BaY4Ge3Si2O17 [P21/m], species: H2O Si by DFT-HSE06 → exothermicity of the H2O uptake reaction 0.60 eV per molecule, gravimetric H2O uptake in the first step 0.00 %, negative of the energy of reaction with solid silicon 3.63 eV per Si atom, first-step silicon uptake by weight of starting material 8.1 %